DFT results

When the gas-phase ligand metathesis Hf(N(CH3)2)4 + Si2H6 → HfH(N(CH3)2)3 + CH3N(CH3)SiH2SiH3 is calculated with r2SCAN-D4//ωB97X-D3(BJ) (remark: not checked against measurements), the reaction enthalpy ΔHr (298 K) is 57.0 kJ/mol.
When OH on CO/Ir(111) at a precoverage of 7.8 CO/nm² (slab area 1.03 × 10⁻¹⁴ cm² per cell) is calculated with rev-vdW-DF2, the smallest bond length between O of the adsorbate and Ir of the surface is 2.00 Å and the d_O–H of the adsorbed species is 0.97 Å.
When an O atom (of a hydroxyl; neighbours Ga at 2.05 Å (which has 5 O), In at 2.20 Å (6 O), In at 2.47 Å (5 O); H at 1.000 Å; 1.0 Å from the defect) at interstitial H (charge +1; as a hydroxyl; nearest metals Ga at 2.4 Å, In at 2.6 Å, In at 2.7 Å, In at 2.9 Å and In at 3.1 Å) in non-crystalline In-Ga oxide of metal composition In:Ga = 3:1 is calculated with LAK with a full core hole on r2SCAN geometries (remark: such values missed their lab check; a learned potential made the glass), the E_onset(with defect) − E_onset(without defect) for the same atom's O K-edge absorption is 1.70 eV and the defect-induced shift of the same atom's O K-edge absorption centroid is 0.75 eV.
When a defect pair of a Zr atom occupying an Al lattice site and a La atom occupying an Al lattice site in alpha-aluminum(III) oxide (R-3c, rhombohedral) (charge +2, spin 1/2, about C1 symmetry, nucleus: O with 3 Al at 1.87 to 1.94 Å, 1 O at 2.09 Å and 1 La at 2.21 Å, 2.09 Å from the atom with the most spin) is calculated with HSE06, the ¹⁷O isotropic hyperfine coupling constant is -76.2 MHz, the anisotropic ¹⁷O hyperfine coupling constant b (A∥ = a + 2b) is -62.9 MHz, the oxygen-17 quadrupole coupling constant (QCC) is -5.51 MHz, the nuclear quadrupole coupling asymmetry η is 0.32, the local spin population from Voronoi analysis is 0.365 electrons and the integrated s spin density inside the atomic PAW sphere is 0.012 electrons.
We ran r2SCAN on a Ga atom (bonded to 5 O; 2.89 Å from the defect) at interstitial H (charge +1; as a hydroxyl; nearest metals Zn at 2.4 Å, Ga at 2.6 Å, In at 2.7 Å, Ga at 2.9 Å and Ga at 3.3 Å) in amorphous In-Ga-Zn oxide (In:Ga:Zn = 1:4:1) (remark: not checked against measurements; a learned potential made the glass; without the cell's charged background, about 0.2 eV higher per unit of positive charge; with the core hole its sign may differ) and found that its initial-state Ga 1s core-level binding energy shift relative to the Ga average in the defect-free film is -0.11 eV and its initial-state Ga 1s core-level shift (CLS) from the same atom's binding energy in the pristine structure is 0.06 eV.
We ran r2SCAN+rVV10//rev-vdW-DF2 on CH3OH adsorbed on the (211) face of rhodium with an existing adlayer of 1.7 EtCp/nm² (slab area 1.78 × 10⁻¹⁴ cm² per cell) (remark: the same calculation in rev-vdW-DF2 missed its lab check on clean surfaces; the slab's lower magnetic state isn't used) and found that its surface binding energy of the adsorbate, Eb (negative if bound) is -0.91 eV.
We ran r2SCAN with semicore states on an O atom (bonded to 1 Ga and 3 Zn at 1.85 to 2.12 Å) in non-crystalline Ga-Zn oxide of metal composition Ga:Zn = 1:1 (quenched, defect-free, sample ID 7) (remark: such values missed their lab check; a learned potential made the glass) and found that its oxygen-17 quadrupolar coupling C_Q is 3.03 MHz.
We ran r2SCAN on a Ta atom (bonded to 5 N at 2.18 to 2.30 Å, 1 O at 2.41 Å and 1 Ta at 2.81 Å; in the electrode's outer plane) in a stack of amorphous Al2O3 capacitor with TaN(001) electrodes (remark: one small model of the interface; the stack has a lower, rebuilt form) and found that its Ta Bader charge (ground state) is 1.83 e.